{"formula": "interstitial H in amorphous In-Al-Zn-O with an In:Al:Zn atomic ratio of 3:1:2", "case": "simulation cell of 154 atoms, sample ID 1", "xc": "HISS", "remark": "a learned potential made the glass; the activation energy is too high, to judge by measurements on In-Ga-Zn oxides", "long-range migration barrier from the lowest-energy site, charge state +1 [eV]": 1.50}